## orthorhombic Si₂C₃ in Imm2, orthorhombic, external pressure of 3 GPa
r²SCAN+rVV10 results
lattice constant a: 2.719 angstrom
b-axis length: 2.725 angstrom
cell length c: 27.03 angstrom
mass density: 3.058 g/cm^3
average nearest-neighbor distance: 1.774 angstrom
smallest first-neighbour distance of carbon: 1.602 angstrom

## NiGeO2 in P1, at 4 GPa
DFT-PBEsol results
lattice constant a: 4.196 angstrom
b-axis length: 4.831 angstrom
cell length c: 5.103 angstrom
mass density: 6.610 g/cm^3
average nearest-neighbor distance: 1.846 angstrom
smallest first-neighbour distance of oxygen: 1.807 angstrom

## monoclinic Fe₃Co₂Ni₇ in C2, monoclinic, (001) in-plane biaxial strain of -1%
DFT-PBEsol results
lattice constant a: 8.422 angstrom
b-axis length: 4.896 angstrom
cell length c: 6.068 angstrom
mass density: 9.243 g/cm^3
average nearest-neighbor distance: 2.428 angstrom
smallest first-neighbour distance of nickel: 2.428 angstrom

## Nb3Mo13 in Amm2, at 20 GPa
DFT (r2SCAN) results
lattice constant a: 8.775 angstrom
b-axis length: 6.218 angstrom
cell length c: 8.771 angstrom
mass density: 10.59 g/cm^3
average nearest-neighbor distance: 2.676 angstrom
smallest first-neighbour distance of molybdenum: 2.669 angstrom

## cubic SrBaHfVO₆ in F4̄3m, cubic, NSP calculation
DFT-PBEsol results
lattice constant a: 7.973 angstrom
mass density: 7.213 g/cm^3
average nearest-neighbor distance: 2.117 angstrom

## trigonal W₂Mo₂SeTe₇ in P3m1, trigonal, +1% uniaxial deformation along [11̄00]
r²SCAN+rVV10 results
lattice constant a: 3.540 angstrom
cell length c: 28.11 angstrom
mass density: 8.386 g/cm^3
average nearest-neighbor distance: 2.696 angstrom
smallest first-neighbour distance of selenium: 2.572 angstrom
distance from selenium to the furthest atom in its first coordination sphere: 2.581 angstrom

## Sc2In2P3F3 in C2, -1.5% uniaxial strain along [010]
hybrid DFT (HSE06) results
lattice constant a: 11.74 angstrom
b-axis length: 5.831 angstrom
cell length c: 6.937 angstrom
mass density: 3.807 g/cm^3
average nearest-neighbor distance: 2.259 angstrom
smallest first-neighbour distance of phosphorus: 2.438 angstrom

## orthorhombic Ba₂Mg₆Si₂Ge in Amm2, orthorhombic
DFT (r2SCAN) results
lattice constant a: 4.609 angstrom
b-axis length: 14.66 angstrom
cell length c: 8.465 angstrom
mass density: 3.190 g/cm^3
average nearest-neighbor distance: 2.873 angstrom